Calculations on a surface Ge atom (bonded to 4 Ge; 1.4 Å below the surface's top heavy atom; one of 9 alike) of bare Ge(111), with adatoms and rest atoms (2×2) with r2SCAN on r2SCAN+rVV10 geometries (remark: the real surface's full reconstruction is left out) yield a Bader charge of Ge (ground state) of -0.06 e and a Bader charge of Ge (with the core hole, counting its charge) of -0.39 e.

Calculations on interstitial H in argutite (germania) (in the q = +1 charge state) with r²SCAN yield a Bader charge of Ge (one atom 2.5 Å from the defect's centre) of 2.58 e, a Bader charge of O (one atom 2.8 Å from the defect's centre) of -1.28 e, a Bader charge of Ge (mean over 2 atoms 3.0 Å from the defect's centre) of 2.58 e, a Bader charge of O (mean over 2 atoms 3.1 Å from the defect's centre) of -1.29 e, a Bader charge of O (one atom 3.6 Å from the defect's centre) of -1.29 e and a Bader charge of O (one atom 3.9 Å from the defect's centre) of -1.30 e.

With r2SCAN on r2SCAN+rVV10 geometries, we obtain for a surface Ge atom (bonded to H and 2 Ge, and to C of the adsorbate; 1.4 Å below the adsorbate-free surface's top heavy atom) beside reacted CO2 (inserted into a surface Ge-Si bond) on Si0.5Ge0.5(100), with OH on each dimer's Si and H on its Ge, on alternate sides of the row (coverage 0.82 per nm²) (remark: one random arrangement of the alloy; other products may be lower) a Bader charge of Ge (ground state) of 0.63 e and a Bader charge of Ge (with the core hole, counting its charge) of 0.42 e.

Calculations on a complex of a Ge dopant on an Al site and an O monovacancy in corundum (aluminum oxide) (charge +1, atom: Ge with 5 O at 1.91 to 2.43 Å, part of the defect) with r²SCAN yield a Bader charge of Ge (ground state) of 1.25 e.